Simulation summary

| Crystal | System | Method | Remark | Result |
|---|---|---|---|---|
| amorphous multicomponent oxide with In, Ga and Zn cations in a mole ratio of 1:3:2 | O atom (bonded to 1 In, 1 Ga and 2 Zn; 3.36 Å from the defect) at an O vacancy (charge 0; the missing O was bonded to 1 In and 2 Ga; nearest metals Ga at 1.8 Å, In at 1.8 Å, Ga at 2.8 Å, Ga at 3.3 Å and Zn at 3.3 Å) | LAK on r2SCAN geometries | such values missed their lab check; a learned potential made the glass | quadrupole coupling C_Q of ¹⁷O -2.72 MHz |
| amorphous multicomponent oxide with In, Ga and Zn cations in a mole ratio of 1:4:1 | O atom (bonded to 2 Ga and 2 Zn; 2.75 Å from the defect) at an O vacancy holding one H (charge -1; as H on metal; the missing O was bonded to 1 In, 2 Ga and 1 Zn; nearest metals Zn at 2.1 Å, In at 2.2 Å, Ga at 2.2 Å, Ga at 2.8 Å and Zn at 3.1 Å) | HSE06 on r2SCAN geometries | such values missed their lab check; a learned potential made the glass; it may ionize in a larger cell; metals trap two of the electrons, and in HSE06 such forms are almost never as stable as charge +1 | quadrupole coupling C_Q of ¹⁷O 4.01 MHz |
| amorphous InGaZnO4 with a low mass density of 4.75 g cm⁻³ | O atom (bonded to 2 Ga and 1 Zn; 2.56 Å from the defect) at an O vacancy holding two H (charge 0; as two H on metals; the missing O was bonded to 2 In, 1 Ga and 1 Zn; nearest metals In at 2.0 Å, Ga at 2.3 Å, Zn at 2.6 Å, In at 2.6 Å and Zn at 3.5 Å) | HSE06 on r2SCAN geometries | such values missed their lab check; a learned potential made the glass; includes a lasting rearrangement of the glass | quadrupole coupling C_Q of ¹⁷O 5.20 MHz |
| amorphous multicomponent oxide with In, Ga and Zn cations in a mole ratio of 5:1:6 | O atom (bonded to 1 In and 3 Zn; 3.17 Å from the defect) at interstitial H (charge -1; as H on metal; nearest metals Zn at 1.7 Å, Zn at 1.9 Å, In at 2.3 Å, Zn at 2.5 Å and Zn at 3.1 Å) | LAK on r2SCAN geometries | such values missed their lab check; a learned potential made the glass; usually not the lowest form at this charge; includes a lasting rearrangement of the glass | quadrupole coupling C_Q of ¹⁷O -1.67 MHz |
| amorphous multicomponent oxide with In, Ga and Zn cations in a mole ratio of 3:2:1 | O atom (bonded to 2 In and 1 Ga; 3.98 Å from the defect) at interstitial H (charge -1; as a hydroxyl; nearest metals Ga at 2.4 Å, In at 2.5 Å, In at 2.8 Å, In at 3.0 Å and In at 3.6 Å) | HSE06 on r2SCAN geometries | such values missed their lab check; a learned potential made the glass; it may ionize in a larger cell; metals trap two of the electrons, and in HSE06 such forms are almost never as stable as charge +1 | quadrupole coupling C_Q of ¹⁷O 5.81 MHz |
| amorphous Ga-Zn oxide (Ga:Zn = 1:1) | O atom (bonded to 2 Ga and 2 Zn; 3.57 Å from the defect) at an O vacancy with one H 2.5 Å away (charge -1; as H on metal; the missing O was bonded to 1 Ga and 2 Zn; the metals nearest to the vacant site are Ga at 1.6 Å, Zn at 1.7 Å, Zn at 2.2 Å, Ga at 2.9 Å and Ga at 3.3 Å) | r²SCAN | such values missed their lab check; a learned potential made the glass; metals trap two of the electrons | quadrupole coupling C_Q of ¹⁷O -3.18 MHz; field-gradient asymmetry η 0.29 |
| amorphous InZnO_x (In/Zn = 1/3) | O atom (bonded to 1 In and 3 Zn; 3.77 Å from the defect) at interstitial H (charge -1; as a hydroxyl; nearest metals In at 2.4 Å, In at 2.5 Å, Zn at 2.6 Å, Zn at 2.8 Å and In at 3.0 Å) | r²SCAN | such values missed their lab check; a learned potential made the glass; it may ionize in a larger cell; metals trap two of the electrons, and in HSE06 such forms are almost never as stable as charge +1 | quadrupole coupling C_Q of ¹⁷O -3.71 MHz; field-gradient asymmetry η 0.27 |
| amorphous multicomponent oxide with In, Ga and Zn cations in a mole ratio of 2:3:1 | O atom (bonded to 1 In and 2 Ga; 3.09 Å from the defect) at an O vacancy holding one H (charge +1; as H on metal; the missing O was bonded to 3 In; nearest metals In at 2.0 Å, In at 2.1 Å, In at 2.4 Å, Ga at 3.1 Å and Zn at 3.3 Å) | r²SCAN | such values missed their lab check; a learned potential made the glass | quadrupole coupling C_Q of ¹⁷O 5.93 MHz; field-gradient asymmetry η 0.14 |
| amorphous InGaO_x (In/Ga = 1/1) | O atom (bonded to 2 In and 2 Ga; 2.99 Å from the defect) at an O vacancy with one H 3.0 Å away (charge +1; as H on metal; the missing O was bonded to 2 In and 2 Ga; the metals nearest to the vacant site are In at 2.2 Å, Ga at 2.4 Å, Ga at 2.4 Å, In at 2.8 Å and Ga at 3.4 Å) | LAK on r2SCAN geometries | such values missed their lab check; a learned potential made the glass | quadrupole coupling C_Q of ¹⁷O 3.56 MHz |
| amorphous In-Ga oxide (In:Ga = 1:2) | O atom (bonded to 1 In and 3 Ga at 1.90 to 2.24 Å), defect-free, quenched sample 3 | LAK on r2SCAN geometries | such values missed their lab check; a learned potential made the glass | quadrupole coupling C_Q of ¹⁷O 1.50 MHz |
| amorphous In-Ga-Zn oxide (In:Ga:Zn = 3:1:1) | O atom (bonded to 3 In and 1 Zn at 2.02 to 2.26 Å), defect-free, quenched sample 7 | r2SCAN with semicore states | such values missed their lab check; a learned potential made the glass | quadrupole coupling C_Q of ¹⁷O 2.15 MHz |
| Ga2O3 in the amorphous phase | O atom (bonded to 3 Ga; 3.39 Å from the defect) at an O vacancy (charge +2; the missing O was bonded to 4 Ga; nearest metals Ga at 2.1 Å, Ga at 2.1 Å, Ga at 2.3 Å, Ga at 2.4 Å and Ga at 3.1 Å) | LAK on r2SCAN geometries | such values missed their lab check; a learned potential made the glass | quadrupole coupling C_Q of ¹⁷O 4.62 MHz |
| amorphous InZnO_x (In/Zn = 1/1) | O atom (bonded to 2 In and 2 Zn at 1.91 to 2.42 Å), defect-free, melt-quenched sample 7 | r2SCAN with semicore states | such values missed their lab check; a learned potential made the glass | quadrupole coupling C_Q of ¹⁷O 2.54 MHz |
| amorphous GaZnO_x (Ga/Zn = 2/1) | O atom (bonded to 2 Ga and 1 Zn; 3.19 Å from the defect) at interstitial H (charge -1; as H on metal; nearest metals Zn at 1.6 Å, Ga at 1.9 Å, Ga at 2.9 Å, Ga at 2.9 Å and Ga at 3.0 Å) | LAK on r2SCAN geometries | such values missed their lab check; a learned potential made the glass; usually not the lowest form at this charge | quadrupole coupling C_Q of ¹⁷O 5.24 MHz |
| amorphous In-Ga-Zn oxide (In:Ga:Zn = 2:1:3) | O atom (bonded to 1 In and 3 Zn at 1.98 to 2.14 Å), defect-free, quenched sample 6 | LAK on r2SCAN geometries | such values missed their lab check; a learned potential made the glass | quadrupole coupling C_Q of ¹⁷O 2.14 MHz |
| amorphous InZnO_x (In/Zn = 5/1) | O atom (bonded to 2 In and 2 Zn; 2.66 Å from the defect) at interstitial H (charge -1; as H on metal; nearest metals In at 1.9 Å, In at 2.0 Å, In at 2.9 Å, Zn at 3.1 Å and Zn at 3.4 Å) | LAK on r2SCAN geometries | such values missed their lab check; a learned potential made the glass; usually not the lowest form at this charge | quadrupole coupling C_Q of ¹⁷O -1.86 MHz |
| amorphous InGaO_x (In/Ga = 3/1) | O atom (bonded to 2 In and 1 Ga; to 3 In and 1 Ga without the defect; 2.75 Å from the defect) at an O vacancy holding one H (charge +1; as H on metal; the missing O was bonded to 3 In and 1 Ga; nearest metals In at 2.1 Å, In at 2.1 Å, Ga at 2.4 Å, In at 2.6 Å and In at 3.6 Å) | r²SCAN | such values missed their lab check; a learned potential made the glass | quadrupole coupling C_Q of ¹⁷O 2.85 MHz; field-gradient asymmetry η 0.68 |
| amorphous InZnO_x (In/Zn = 2/1) | O atom (bonded to 2 In and 1 Zn at 2.01 to 2.10 Å), defect-free, melt-quenched sample 8 | r2SCAN with semicore states | such values missed their lab check; a learned potential made the glass | quadrupole coupling C_Q of ¹⁷O 5.49 MHz |
| amorphous GaZnO_x (Ga/Zn = 1/5) | O atom (bonded to 4 Zn; 2.88 Å from the defect) at interstitial H (charge -1; as H on metal; nearest metals Zn at 1.6 Å, Zn at 1.7 Å, Ga at 3.3 Å, Zn at 3.4 Å and Zn at 3.5 Å) | r²SCAN | such values missed their lab check; a learned potential made the glass; usually not the lowest form at this charge; includes a lasting rearrangement of the glass | quadrupole coupling C_Q of ¹⁷O 2.28 MHz; field-gradient asymmetry η 0.43 |
| amorphous GaZnO_x (Ga/Zn = 5/1) | O atom (bonded to 3 Ga; 3.07 Å from the defect) at an O vacancy (charge 0; the missing O was bonded to 2 Ga and 1 Zn; nearest metals Ga at 1.6 Å, Ga at 1.7 Å, Zn at 2.6 Å, Ga at 3.0 Å and Ga at 3.3 Å) | HSE06 on r2SCAN geometries | such values missed their lab check; a learned potential made the glass | quadrupole coupling C_Q of ¹⁷O 4.83 MHz |
| amorphous multicomponent oxide with In, Ga and Zn cations in a mole ratio of 1:3:6 | O atom (bonded to 1 Ga and 3 Zn; 2.91 Å from the defect) at an O vacancy (charge +2; the missing O was bonded to 1 Ga and 3 Zn; nearest metals Ga at 2.0 Å, Zn at 2.1 Å, Zn at 2.7 Å, Zn at 2.8 Å and Ga at 3.4 Å) | HSE06 on r2SCAN geometries | such values missed their lab check; a learned potential made the glass | quadrupole coupling C_Q of ¹⁷O -2.72 MHz |
| amorphous multicomponent oxide with In, Ga and Zn cations in a mole ratio of 4:1:1 | O atom (neighbours In at 2.12 Å (which has 6 O), In at 2.15 Å (4 O), In at 2.22 Å (6 O), In at 2.33 Å (5 O); 2.38 Å from the defect) at an O vacancy (charge 0; the missing O was bonded to 4 In; nearest metals In at 1.6 Å, In at 1.9 Å, In at 2.0 Å, In at 2.7 Å and In at 3.6 Å) | LAK on r2SCAN geometries | such values missed their lab check; a learned potential made the glass | quadrupole coupling C_Q of ¹⁷O 2.30 MHz; field-gradient asymmetry η 0.65 |
| amorphous InGaO_x (In/Ga = 1/5) | O atom (neighbours Ga at 1.83 Å (which has 4 O), Ga at 1.89 Å (4 O), Ga at 2.14 Å (5 O); 1.45 Å from the defect) at an O vacancy (charge +2; the missing O was bonded to 1 In and 2 Ga; nearest metals Ga at 1.7 Å, Ga at 2.3 Å, In at 2.5 Å, Ga at 3.0 Å and Ga at 3.2 Å) | HSE06 on r2SCAN geometries | such values missed their lab check; a learned potential made the glass | quadrupole coupling C_Q of ¹⁷O 6.04 MHz; field-gradient asymmetry η 0.77 |
| amorphous multicomponent oxide with In, Ga and Zn cations in a mole ratio of 10:1:1 | O atom (bonded to 3 In and 1 Ga; 3.95 Å from the defect) at interstitial H (charge +1; as a hydroxyl; nearest metals Zn at 2.5 Å, In at 2.8 Å, In at 2.9 Å, In at 3.0 Å and In at 3.0 Å) | r²SCAN | such values missed their lab check; a learned potential made the glass; the structure isn't a minimum in HSE06; includes a lasting rearrangement of the glass | quadrupole coupling C_Q of ¹⁷O -2.50 MHz; field-gradient asymmetry η 0.67 |
| amorphous InZnO_x (In/Zn = 1/2) | O atom (bonded to 2 In and 2 Zn at 1.89 to 2.15 Å), defect-free, melt-quenched sample 7 | r2SCAN with semicore states | such values missed their lab check; a learned potential made the glass | quadrupole coupling C_Q of ¹⁷O -1.72 MHz |
| amorphous In-Ga-Zn oxide (In:Ga:Zn = 2:1:2) | O atom (bonded to 2 In and 1 Ga; 2.77 Å from the defect) at interstitial H (charge +1; as a hydroxyl; nearest metals In at 2.6 Å, Zn at 2.7 Å, In at 2.7 Å, Ga at 2.7 Å and In at 3.0 Å) | HSE06 on r2SCAN geometries | such values missed their lab check; a learned potential made the glass | quadrupole coupling C_Q of ¹⁷O 5.18 MHz |
| amorphous multicomponent oxide with In, Ga and Zn cations in a mole ratio of 2:1:1 | O atom (bonded to 2 In and 1 Ga; 2.97 Å from the defect) at an O vacancy with one H 3.7 Å away (charge -1; as H on metal; the missing O was bonded to 1 In, 1 Ga and 1 Zn; the metals nearest to the vacant site are In at 2.2 Å, In at 2.6 Å, Ga at 3.3 Å, Zn at 3.6 Å and Ga at 3.8 Å) | LAK on r2SCAN geometries | such values missed their lab check; a learned potential made the glass; it may ionize in a larger cell; metals trap two of the electrons, and in HSE06 such forms are almost never as stable as charge +1; includes a lasting rearrangement of the glass | quadrupole coupling C_Q of ¹⁷O 5.26 MHz |
| amorphous multicomponent oxide with In, Ga and Zn cations in a mole ratio of 1:2:1 | O atom (bonded to 2 Ga and 1 Zn; 3.94 Å from the defect) at an O vacancy holding two H (charge +2; as one H on metal and a hydroxyl; the missing O was bonded to 2 Ga and 1 Zn; nearest metals Ga at 1.6 Å, Zn at 2.7 Å, Ga at 2.8 Å, Ga at 2.8 Å and Ga at 3.1 Å) | HSE06 on r2SCAN geometries | such values missed their lab check; a learned potential made the glass | quadrupole coupling C_Q of ¹⁷O 4.63 MHz |
| amorphous In-Ga oxide (In:Ga = 2:1) | O atom (bonded to 2 In and 1 Ga; 2.49 Å from the defect) at interstitial H (charge -1; as H on metal; nearest metals In at 1.7 Å, Ga at 2.6 Å, In at 2.8 Å, In at 3.0 Å and In at 3.4 Å) | LAK on r2SCAN geometries | such values missed their lab check; a learned potential made the glass; usually not the lowest form at this charge; includes a lasting rearrangement of the glass | quadrupole coupling C_Q of ¹⁷O 5.89 MHz |